Relaxed structures from a DFT study of Hf on Pt's site at the 1/2⟨110⟩ edge dislocation in Pt (Fm-3m)

They can include metastable forms and reference structures, such as a clean host or a free molecule. Learned potentials proposed many of the starting structures, and made any amorphous part.

The defect in the dipole's cell (HfPt743), relaxed in PBEsol with the first 500 atoms held:
744
Lattice="43.3988 0 0 0.072 27.0599 2.4003 0 0 9.6012" pbc="T T T"
Pt 17.412 1.173 0.75
Pt 43.316 1.232 0.742
Pt 14.518 1.335 0.722
Pt 2.809 1.381 0.715
Pt 5.726 1.518 0.681
Pt 11.602 1.488 0.688
Pt 8.665 1.58 0.66
Pt 23.445 7.534 0.747
Pt 37.28 7.6 0.739
Pt 20.682 7.667 0.737
Pt 40.041 7.738 0.734
Pt 17.937 7.819 0.743
Pt 42.781 7.883 0.747
Pt 26.065 0.703 0.82
Pt 23.182 0.847 0.796
Pt 20.296 1.009 0.775
Pt 40.439 1.08 0.767
Pt 26.212 7.436 0.76
Pt 28.977 7.391 0.767
Pt 31.743 7.41 0.764
Pt 34.511 7.485 0.752
Pt 2.082 8.025 0.79
Pt 15.229 7.973 0.779
Pt 12.57 8.113 0.848
Pt 4.732 8.146 0.865
Pt 9.952 8.165 0.94
Pt 7.347 8.165 0.953
Pt 4.16 3.632 1.438
Pt 13.181 3.594 1.448
Pt 7.147 3.736 1.368
Pt 10.206 3.72 1.379
Pt 38.896 3.206 1.547
Pt 18.976 3.287 1.53
Pt 16.093 3.446 1.497
Pt 41.762 3.354 1.523
Pt 1.244 3.5 1.489
Pt 27.537 2.889 1.6
Pt 30.361 2.869 1.604
Pt 24.699 2.99 1.579
Pt 21.845 3.13 1.555
Pt 36.039 3.062 1.568
Pt 24.885 9.754 1.558
Pt 22.155 9.873 1.556
Pt 19.439 10.027 1.564
Pt 41.279 10.098 1.567
Pt 16.738 10.197 1.588
Pt 0.58 10.257 1.594
Pt 3.273 10.402 1.622
Pt 14.047 10.358 1.616
Pt 5.969 10.489 1.647
Pt 11.354 10.469 1.641
Pt 19.589 16.937 1.589
Pt 16.879 17.1 1.604
Pt 14.154 17.236 1.605
Pt 3.203 17.269 1.608
Pt 5.941 17.346 1.603
Pt 11.42 17.329 1.602
Pt 8.681 17.368 1.6
Pt 8.66 10.507 1.666
Pt 8.688 5.866 1.974
Pt 5.533 5.843 2.118
Pt 2.531 5.758 2.249
Pt 11.842 5.82 2.151
Pt 20.533 5.422 2.327
Pt 37.377 5.354 2.34
Pt 40.203 5.492 2.32
Pt 17.694 5.571 2.301
Pt 43.044 5.632 2.295
Pt 14.817 5.712 2.26
Pt 4.418 26.31 2.348
Pt 28.963 5.125 2.381
Pt 31.757 5.147 2.376
Pt 26.166 5.177 2.37
Pt 34.561 5.232 2.36
Pt 23.356 5.284 2.35
Pt 23.561 12.097 2.366
Pt 20.851 12.245 2.371
Pt 18.147 12.415 2.383
Pt 42.578 12.48 2.388
Pt 1.885 12.632 2.4
Pt 15.444 12.582 2.395
Pt 4.597 12.744 2.408
Pt 12.735 12.714 2.404
Pt 7.311 12.796 2.412
Pt 10.022 12.786 2.411
Pt 21.097 19.15 2.407
Pt 18.365 19.305 2.425
Pt 15.608 19.448 2.42
Pt 1.774 19.486 2.419
Pt 4.543 19.587 2.405
Pt 7.31 19.64 2.396
Pt 10.076 19.632 2.397
Pt 12.842 19.562 2.407
Pt 21.693 25.793 2.423
Pt 18.806 25.957 2.397
Pt 42.058 26.018 2.387
Pt 15.921 26.121 2.374
Pt 1.537 26.17 2.368
Pt 13.036 26.275 2.353
Pt 1.36 1.307 3.129
Pt 15.967 1.255 3.136
Pt 13.063 1.415 3.107
Pt 4.264 1.453 3.1
Pt 10.136 1.548 3.07
Pt 7.193 1.566 3.065
Pt 35.895 7.538 3.145
Pt 22.062 7.597 3.141
Pt 19.306 7.742 3.137
Pt 38.662 7.667 3.135
Pt 41.415 7.81 3.138
Pt 24.624 0.771 3.207
Pt 21.739 0.927 3.186
Pt 18.854 1.091 3.163
Pt 41.877 1.156 3.155
Pt 27.594 7.406 3.165
Pt 30.36 7.392 3.167
Pt 33.126 7.441 3.159
Pt 24.828 7.48 3.154
Pt 16.577 7.897 3.157
Pt 0.738 7.955 3.165
Pt 13.893 8.047 3.209
Pt 3.413 8.092 3.224
Pt 22.232 14.465 3.167
Pt 19.528 14.634 3.18
Pt 16.824 14.803 3.191
Pt 0.512 14.858 3.198
Pt 14.113 14.948 3.196
Pt 3.228 14.984 3.2
Pt 11.395 15.045 3.199
Pt 5.949 15.063 3.201
Pt 8.673 15.086 3.201
Pt 17.132 21.625 3.233
Pt 3.105 21.793 3.205
Pt 14.31 21.76 3.21
Pt 5.91 21.883 3.187
Pt 8.705 21.911 3.182
Pt 11.502 21.864 3.191
Pt 6.042 8.174 3.312
Pt 11.258 8.158 3.294
Pt 19.969 21.476 3.258
Pt 8.649 8.152 3.365
Pt 5.642 3.694 3.805
Pt 8.679 3.743 3.753
Pt 11.704 3.664 3.817
Pt 20.412 3.208 3.944
Pt 40.328 3.28 3.936
Pt 17.537 3.367 3.915
Pt 43.2 3.428 3.908
Pt 14.642 3.522 3.876
Pt 2.696 3.568 3.866
Pt 26.121 2.932 3.99
Pt 28.95 2.867 4.005
Pt 31.775 2.895 3.998
Pt 34.614 2.997 3.978
Pt 23.274 3.057 3.967
Pt 37.467 3.132 3.958
Pt 26.252 9.711 3.96
Pt 23.519 9.808 3.956
Pt 20.795 9.947 3.958
Pt 39.924 10.019 3.959
Pt 18.087 10.111 3.975
Pt 42.631 10.178 3.98
Pt 1.927 10.334 4.009
Pt 15.392 10.281 4.002
Pt 12.701 10.422 4.028
Pt 4.62 10.455 4.034
Pt 20.938 16.852 3.976
Pt 18.236 17.021 3.999
Pt 1.836 17.214 4.011
Pt 15.518 17.173 4.006
Pt 4.572 17.314 4.006
Pt 12.788 17.289 4.004
Pt 7.311 17.365 4.002
Pt 10.051 17.356 4.001
Pt 18.685 23.761 4.029
Pt 15.818 23.917 4.005
Pt 1.624 23.961 3.997
Pt 4.471 24.086 3.977
Pt 12.964 24.055 3.982
Pt 7.304 24.162 3.959
Pt 10.127 24.151 3.961
Pt 7.317 10.505 4.061
Pt 10.005 10.495 4.056
Pt 21.567 23.601 4.061
Pt 7.119 5.864 4.41
Pt 10.266 5.852 4.442
Pt 4.008 5.808 4.603
Pt 13.348 5.773 4.622
Pt 21.946 5.351 4.739
Pt 38.789 5.422 4.731
Pt 19.116 5.496 4.715
Pt 16.263 5.643 4.684
Pt 41.62 5.563 4.709
Pt 1.079 5.698 4.677
Pt 11.596 26.341 4.74
Pt 5.856 26.368 4.736
Pt 8.725 26.417 4.723
Pt 27.565 5.142 4.778
Pt 30.359 5.126 4.781
Pt 24.762 5.225 4.761
Pt 33.158 5.183 4.77
Pt 35.968 5.289 4.751
Pt 22.205 12.166 4.768
Pt 19.498 12.329 4.777
Pt 16.796 12.501 4.79
Pt 0.532 12.559 4.795
Pt 3.24 12.694 4.805
Pt 14.09 12.654 4.8
Pt 5.954 12.777 4.811
Pt 8.666 12.799 4.812
Pt 11.379 12.758 4.808
Pt 19.736 19.228 4.82
Pt 16.989 19.379 4.824
Pt 3.159 19.541 4.813
Pt 14.225 19.51 4.814
Pt 5.927 19.62 4.8
Pt 8.693 19.644 4.795
Pt 11.458 19.604 4.801
Pt 23.141 25.712 4.838
Pt 20.248 25.875 4.81
Pt 17.364 26.039 4.785
Pt 0.098 26.094 4.778
Pt 2.978 26.243 4.759
Pt 14.478 26.2 4.764
Pt 43.316 1.232 5.543
Pt 14.518 1.335 5.522
Pt 2.809 1.381 5.516
Pt 5.725 1.518 5.482
Pt 11.602 1.488 5.488
Pt 8.665 1.58 5.461
Pt 23.445 7.534 5.547
Pt 37.28 7.6 5.54
Pt 20.682 7.667 5.538
Pt 40.041 7.738 5.535
Pt 17.937 7.819 5.544
Pt 42.781 7.883 5.548
Pt 26.065 0.703 5.62
Pt 23.182 0.847 5.596
Pt 20.296 1.009 5.575
Pt 40.439 1.08 5.568
Pt 17.412 1.173 5.55
Pt 26.212 7.436 5.561
Pt 28.977 7.391 5.568
Pt 31.743 7.41 5.564
Pt 34.511 7.485 5.552
Pt 2.082 8.025 5.591
Pt 15.229 7.973 5.579
Pt 12.57 8.113 5.649
Pt 20.88 14.547 5.573
Pt 18.177 14.72 5.586
Pt 1.869 14.926 5.6
Pt 15.47 14.881 5.594
Pt 4.588 15.03 5.601
Pt 12.755 15.003 5.598
Pt 7.311 15.082 5.602
Pt 10.034 15.073 5.6
Pt 18.548 21.551 5.645
Pt 1.698 21.734 5.615
Pt 15.719 21.695 5.622
Pt 4.509 21.844 5.595
Pt 12.904 21.818 5.6
Pt 7.308 21.906 5.583
Pt 10.102 21.896 5.585
Pt 4.732 8.146 5.665
Pt 9.952 8.165 5.741
Pt 21.398 21.403 5.675
Pt 7.347 8.165 5.753
Pt 4.16 3.632 6.238
Pt 13.181 3.594 6.249
Pt 7.147 3.735 6.168
Pt 10.206 3.72 6.18
Pt 38.896 3.205 6.348
Pt 18.976 3.287 6.331
Pt 16.093 3.446 6.298
Pt 41.762 3.354 6.324
Pt 1.244 3.5 6.29
Pt 27.537 2.889 6.4
Pt 30.361 2.869 6.405
Pt 24.699 2.99 6.379
Pt 21.845 3.13 6.356
Pt 36.039 3.062 6.368
Pt 24.885 9.754 6.358
Pt 22.155 9.873 6.356
Pt 19.439 10.027 6.365
Pt 41.279 10.098 6.368
Pt 16.738 10.197 6.388
Pt 0.58 10.257 6.395
Pt 3.273 10.402 6.422
Pt 14.048 10.358 6.416
Pt 5.969 10.489 6.448
Pt 11.354 10.469 6.441
Pt 19.589 16.937 6.389
Pt 16.879 17.1 6.404
Pt 14.154 17.236 6.406
Pt 3.203 17.269 6.409
Pt 5.941 17.346 6.404
Pt 11.42 17.329 6.403
Pt 8.681 17.368 6.401
Pt 20.124 23.681 6.444
Pt 17.25 23.84 6.417
Pt 0.196 23.89 6.408
Pt 3.049 24.027 6.387
Pt 14.389 23.989 6.393
Pt 5.89 24.133 6.367
Pt 11.543 24.111 6.371
Pt 8.715 24.169 6.358
Pt 8.66 10.507 6.466
Pt 8.688 5.866 6.775
Pt 5.533 5.843 6.918
Pt 2.531 5.758 7.05
Pt 11.842 5.82 6.951
Pt 20.533 5.422 7.128
Pt 37.377 5.354 7.141
Pt 40.203 5.492 7.121
Pt 17.694 5.571 7.102
Pt 43.044 5.632 7.095
Pt 14.817 5.712 7.061
Pt 4.418 26.31 7.148
Pt 7.292 26.408 7.126
Pt 10.159 26.393 7.129
Pt 28.963 5.125 7.181
Pt 31.757 5.147 7.177
Pt 26.166 5.177 7.171
Pt 34.561 5.232 7.161
Pt 23.356 5.284 7.151
Pt 23.561 12.097 7.166
Pt 20.851 12.245 7.172
Pt 18.147 12.415 7.183
Pt 42.578 12.48 7.188
Pt 1.885 12.632 7.2
Pt 15.444 12.582 7.196
Pt 4.597 12.744 7.208
Pt 12.735 12.714 7.205
Pt 7.311 12.796 7.213
Pt 10.022 12.786 7.211
Pt 21.097 19.15 7.208
Pt 18.365 19.305 7.225
Pt 15.608 19.448 7.22
Pt 1.774 19.486 7.22
Pt 4.543 19.587 7.206
Pt 7.31 19.64 7.197
Pt 10.076 19.632 7.197
Pt 12.842 19.562 7.208
Pt 21.693 25.793 7.224
Pt 18.806 25.957 7.197
Pt 42.058 26.018 7.188
Pt 15.921 26.121 7.175
Pt 1.537 26.17 7.169
Pt 13.036 26.275 7.153
Pt 1.36 1.307 7.93
Pt 15.967 1.255 7.937
Pt 13.063 1.415 7.907
Pt 4.264 1.453 7.901
Pt 10.136 1.548 7.87
Pt 7.193 1.566 7.866
Pt 35.895 7.538 7.946
Pt 22.062 7.597 7.942
Pt 19.306 7.742 7.938
Pt 38.662 7.667 7.936
Pt 41.415 7.81 7.938
Pt 24.624 0.771 8.008
Pt 21.739 0.927 7.986
Pt 18.854 1.091 7.963
Pt 41.877 1.156 7.956
Pt 27.594 7.406 7.965
Pt 30.36 7.392 7.967
Pt 33.126 7.441 7.959
Pt 24.828 7.48 7.954
Pt 16.577 7.897 7.957
Pt 0.738 7.955 7.966
Pt 13.893 8.047 8.01
Pt 3.413 8.092 8.025
Pt 22.232 14.465 7.968
Pt 19.528 14.634 7.98
Pt 16.824 14.803 7.991
Pt 0.512 14.858 7.998
Pt 14.113 14.948 7.997
Pt 3.228 14.984 8.001
Pt 11.395 15.045 7.999
Pt 5.949 15.063 8.002
Pt 8.673 15.086 8.002
Pt 17.132 21.625 8.033
Pt 3.105 21.793 8.005
Pt 14.31 21.76 8.011
Pt 5.91 21.883 7.988
Pt 8.705 21.911 7.982
Pt 11.502 21.864 7.991
Pt 6.042 8.174 8.112
Pt 11.258 8.158 8.095
Pt 19.969 21.476 8.059
Pt 8.649 8.152 8.166
Pt 5.642 3.694 8.605
Pt 8.679 3.743 8.554
Pt 11.704 3.664 8.617
Pt 20.412 3.208 8.744
Pt 40.328 3.28 8.737
Pt 17.537 3.367 8.716
Pt 43.2 3.428 8.709
Pt 14.642 3.523 8.676
Pt 2.696 3.568 8.667
Pt 26.121 2.932 8.791
Pt 28.95 2.867 8.806
Pt 31.775 2.895 8.799
Pt 34.614 2.997 8.779
Pt 23.274 3.057 8.768
Pt 37.467 3.132 8.758
Pt 26.252 9.711 8.76
Pt 23.519 9.808 8.757
Pt 20.795 9.947 8.759
Pt 39.924 10.019 8.759
Pt 18.087 10.111 8.775
Pt 42.631 10.178 8.78
Pt 1.927 10.334 8.809
Pt 15.392 10.281 8.803
Pt 12.701 10.422 8.828
Pt 4.62 10.455 8.834
Pt 20.938 16.852 8.777
Pt 18.236 17.021 8.799
Pt 1.836 17.214 8.811
Pt 15.518 17.173 8.807
Pt 4.572 17.314 8.806
Pt 12.788 17.289 8.805
Pt 7.311 17.365 8.802
Pt 10.051 17.356 8.802
Pt 18.685 23.761 8.83
Pt 15.818 23.917 8.805
Pt 1.624 23.961 8.798
Pt 4.471 24.086 8.777
Pt 12.964 24.055 8.782
Pt 7.304 24.162 8.76
Pt 10.127 24.151 8.762
Pt 7.317 10.505 8.862
Pt 10.005 10.495 8.857
Pt 21.567 23.601 8.862
Pt 7.119 5.864 9.211
Pt 10.266 5.852 9.242
Pt 4.008 5.808 9.403
Pt 13.348 5.773 9.423
Pt 21.946 5.351 9.539
Pt 38.789 5.422 9.531
Pt 19.116 5.496 9.516
Pt 16.263 5.643 9.485
Pt 41.62 5.563 9.51
Pt 1.079 5.698 9.477
Pt 11.596 26.341 9.541
Pt 5.856 26.368 9.536
Pt 8.725 26.417 9.523
Pt 27.565 5.142 9.578
Pt 30.359 5.126 9.581
Pt 24.762 5.225 9.562
Pt 33.158 5.183 9.57
Pt 35.968 5.289 9.551
Pt 22.205 12.166 9.569
Pt 19.498 12.329 9.577
Pt 16.796 12.501 9.59
Pt 0.532 12.559 9.595
Pt 3.24 12.694 9.605
Pt 14.09 12.654 9.601
Pt 5.954 12.777 9.611
Pt 8.666 12.799 9.613
Pt 11.379 12.758 9.609
Pt 19.736 19.228 9.62
Pt 16.989 19.379 9.625
Pt 3.159 19.541 9.613
Pt 14.225 19.51 9.614
Pt 5.927 19.62 9.6
Pt 8.693 19.644 9.596
Pt 11.458 19.604 9.602
Pt 23.141 25.712 9.638
Pt 20.248 25.875 9.61
Pt 17.364 26.039 9.586
Pt 0.098 26.094 9.578
Pt 2.978 26.243 9.559
Pt 14.478 26.2 9.565
Pt 20.88 14.547 10.374
Pt 18.177 14.72 10.386
Pt 1.869 14.926 10.4
Pt 15.47 14.881 10.395
Pt 4.588 15.03 10.401
Pt 12.755 15.003 10.398
Pt 7.311 15.082 10.402
Pt 10.034 15.073 10.401
Pt 18.548 21.551 10.445
Pt 1.698 21.734 10.415
Pt 15.719 21.695 10.422
Pt 4.509 21.844 10.396
Pt 12.904 21.818 10.4
Pt 7.308 21.906 10.383
Pt 10.102 21.896 10.385
Pt 21.398 21.403 10.475
Pt 20.124 23.681 11.244
Pt 17.25 23.84 11.217
Pt 0.196 23.89 11.208
Pt 3.049 24.027 11.188
Pt 14.389 23.989 11.194
Pt 5.89 24.133 11.167
Pt 11.543 24.111 11.171
Pt 8.715 24.169 11.158
Pt 7.292 26.408 11.927
Pt 10.159 26.393 11.93
Pt 28.925 0.636 0.845
Pt 31.809 0.66 0.831
Pt 34.685 0.773 0.81
Pt 37.561 0.922 0.789
Pt 27.672 16.542 1.502
Pt 30.363 16.546 1.484
Pt 24.976 16.62 1.532
Pt 33.063 16.621 1.489
Pt 35.769 16.679 1.542
Pt 33.194 2.938 1.59
Pt 27.621 9.683 1.56
Pt 30.361 9.672 1.56
Pt 33.098 9.719 1.556
Pt 35.834 9.811 1.552
Pt 38.565 9.941 1.553
Pt 22.285 16.766 1.561
Pt 38.463 16.832 1.572
Pt 41.162 17.002 1.597
Pt 0.475 17.149 1.61
Pt 29.047 18.875 2.186
Pt 31.668 18.88 2.205
Pt 26.43 18.881 2.272
Pt 34.306 18.942 2.289
Pt 26.281 11.997 2.36
Pt 29.004 11.955 2.356
Pt 31.725 11.976 2.356
Pt 34.444 12.044 2.359
Pt 37.162 12.159 2.361
Pt 39.872 12.315 2.369
Pt 23.786 18.996 2.36
Pt 36.974 19.059 2.366
Pt 39.681 19.214 2.419
Pt 42.419 19.362 2.43
Pt 36.304 25.709 2.446
Pt 39.18 25.86 2.412
Pt 27.494 25.512 2.501
Pt 30.426 25.502 2.513
Pt 24.586 25.633 2.456
Pt 33.393 25.561 2.475
Pt 30.37 14.244 3.139
Pt 27.657 14.255 3.144
Pt 30.374 0.627 3.238
Pt 27.494 0.659 3.237
Pt 33.249 0.708 3.222
Pt 36.12 0.845 3.201
Pt 38.999 1.002 3.18
Pt 24.942 14.329 3.154
Pt 33.081 14.281 3.151
Pt 35.791 14.384 3.155
Pt 38.499 14.534 3.168
Pt 41.203 14.701 3.182
Pt 0.287 21.674 3.229
Pt 22.841 21.331 3.298
Pt 35.12 21.257 3.346
Pt 38.012 21.385 3.275
Pt 40.857 21.536 3.252
Pt 25.801 21.217 3.398
Pt 28.914 21.168 3.573
Pt 31.98 21.194 3.559
Pt 29.022 16.53 3.889
Pt 31.717 16.547 3.882
Pt 26.326 16.571 3.919
Pt 34.415 16.621 3.914
Pt 23.631 16.687 3.947
Pt 28.99 9.667 3.959
Pt 31.729 9.684 3.957
Pt 34.468 9.753 3.953
Pt 37.201 9.869 3.95
Pt 37.113 16.751 3.957
Pt 39.807 16.921 3.986
Pt 42.513 17.08 4.005
Pt 42.159 23.82 4.021
Pt 24.472 23.449 4.113
Pt 33.483 23.369 4.138
Pt 36.408 23.508 4.097
Pt 39.286 23.665 4.05
Pt 27.425 23.334 4.186
Pt 30.444 23.332 4.216
Pt 27.738 18.861 4.629
Pt 30.339 18.862 4.594
Pt 32.982 18.878 4.645
Pt 25.115 18.928 4.719
Pt 35.651 18.977 4.729
Pt 30.364 11.949 4.757
Pt 24.919 12.04 4.762
Pt 27.64 11.966 4.756
Pt 33.085 11.988 4.764
Pt 35.804 12.088 4.76
Pt 38.52 12.231 4.762
Pt 41.227 12.398 4.778
Pt 22.449 19.072 4.788
Pt 38.316 19.139 4.806
Pt 41.037 19.291 4.827
Pt 0.393 19.427 4.825
Pt 37.739 25.784 4.834
Pt 40.616 25.941 4.801
Pt 28.967 25.484 4.912
Pt 31.934 25.51 4.88
Pt 26.041 25.563 4.881
Pt 34.847 25.622 4.86
Pt 29.011 14.233 5.541
Pt 26.298 14.282 5.549
Pt 31.723 14.252 5.543
Pt 34.437 14.322 5.55
Pt 28.937 0.628 5.638
Pt 31.808 0.659 5.631
Pt 34.68 0.773 5.612
Pt 37.556 0.92 5.589
Pt 23.586 14.391 5.561
Pt 37.149 14.444 5.56
Pt 39.852 14.616 5.574
Pt 42.557 14.781 5.591
Pt 42.27 21.607 5.639
Pt 24.306 21.267 5.736
Pt 36.541 21.311 5.729
Pt 39.423 21.463 5.672
Pt 33.584 21.199 5.823
Pt 27.346 21.185 5.89
Pt 30.461 21.169 5.955
Pt 27.679 16.538 6.305
Pt 30.372 16.528 6.286
Pt 24.979 16.62 6.332
Pt 33.064 16.571 6.297
Pt 35.768 16.663 6.34
Pt 33.194 2.939 6.39
Pt 27.621 9.68 6.36
Pt 30.361 9.665 6.36
Pt 33.098 9.713 6.36
Pt 35.833 9.803 6.352
Pt 38.566 9.936 6.352
Pt 22.285 16.766 6.361
Pt 38.46 16.832 6.372
Pt 41.159 17.002 6.396
Pt 0.475 17.149 6.408
Pt 40.722 23.743 6.434
Pt 25.943 23.384 6.549
Pt 34.927 23.427 6.531
Pt 23.015 23.522 6.485
Pt 37.833 23.584 6.474
Pt 28.945 23.312 6.608
Pt 31.986 23.34 6.562
Pt 29.053 18.861 7.006
Pt 31.682 18.883 7.009
Pt 26.433 18.878 7.074
Pt 34.321 18.895 7.083
Pt 28.998 11.938 7.154
Pt 26.278 11.994 7.16
Pt 31.724 11.969 7.16
Pt 34.445 12.04 7.163
Pt 37.168 12.138 7.157
Pt 39.875 12.312 7.169
Pt 23.789 18.995 7.157
Pt 36.978 19.051 7.187
Pt 39.678 19.215 7.222
Pt 42.418 19.359 7.224
Pt 36.281 25.698 7.247
Pt 39.173 25.861 7.216
Pt 27.51 25.506 7.297
Pt 30.457 25.476 7.299
Pt 24.588 25.633 7.257
Pt 33.383 25.557 7.278
Pt 27.655 14.247 7.945
Pt 30.362 14.227 7.936
Pt 33.078 14.307 7.947
Pt 30.366 0.636 8.041
Pt 27.491 0.663 8.034
Pt 33.245 0.711 8.024
Pt 36.119 0.845 7.998
Pt 38.996 0.998 7.978
Pt 24.942 14.328 7.955
Pt 35.8 14.361 7.95
Pt 38.502 14.523 7.966
Pt 41.204 14.699 7.983
Pt 0.29 21.673 8.025
Pt 22.844 21.33 8.099
Pt 37.982 21.384 8.089
Pt 40.86 21.534 8.05
Pt 25.808 21.216 8.201
Pt 34.98 21.247 8.21
Pt 31.896 21.206 8.323
Pt 28.905 21.171 8.356
Pt 29.027 16.527 8.691
Pt 26.326 16.568 8.717
Pt 31.721 16.587 8.693
Pt 34.413 16.646 8.722
Pt 23.629 16.684 8.745
Pt 28.991 9.666 8.763
Pt 31.73 9.688 8.761
Pt 34.466 9.759 8.757
Pt 37.2 9.866 8.754
Pt 37.117 16.737 8.756
Pt 39.812 16.915 8.784
Pt 42.517 17.076 8.804
Pt 39.282 23.66 8.844
Pt 42.161 23.818 8.818
Pt 24.474 23.448 8.913
Pt 36.375 23.497 8.889
Pt 27.431 23.336 8.983
Pt 30.425 23.343 9.03
Pt 33.421 23.378 8.973
Pt 27.718 18.862 9.431
Pt 30.368 18.884 9.384
Hf 33.02 18.958 9.439
Pt 25.101 18.926 9.521
Pt 35.658 18.961 9.545
Pt 24.92 12.039 9.564
Pt 27.642 11.966 9.559
Pt 30.365 11.958 9.558
Pt 33.084 12.014 9.56
Pt 35.803 12.095 9.562
Pt 38.518 12.23 9.564
Pt 41.226 12.397 9.579
Pt 22.449 19.072 9.588
Pt 38.358 19.131 9.608
Pt 41.066 19.288 9.626
Pt 0.398 19.426 9.625
Pt 37.73 25.776 9.626
Pt 40.615 25.938 9.598
Pt 28.958 25.494 9.713
Pt 31.912 25.52 9.698
Pt 26.043 25.563 9.677
Pt 34.833 25.624 9.659
Pt 29.015 14.244 10.341
Pt 26.299 14.282 10.349
Pt 31.727 14.282 10.34
Pt 34.434 14.35 10.349
Pt 23.586 14.39 10.362
Pt 37.146 14.45 10.361
Pt 39.852 14.614 10.375
Pt 42.557 14.78 10.392
Pt 42.28 21.608 10.439
Pt 24.309 21.269 10.538
Pt 36.542 21.311 10.495
Pt 39.444 21.461 10.458
Pt 27.362 21.187 10.698
Pt 30.448 21.182 10.787
Pt 33.447 21.258 10.751
Pt 40.726 23.742 11.231
Pt 25.941 23.383 11.347
Pt 23.015 23.522 11.284
Pt 34.965 23.454 11.316
Pt 37.85 23.58 11.261
Pt 28.923 23.323 11.423
Pt 31.919 23.377 11.411
